| Formula | Space group | System | Functional | r_min(Rh–As), charge state q = -2 [Å] | Magnitude of the Rh displacement from its lattice site for defect charge -2 [Å] |
|---|---|---|---|---|---|
| InAl3As4 | P-43m | Rh on Al's site, an ordered alloy | DD-RSH-CAM | 2.46 | 0.22 |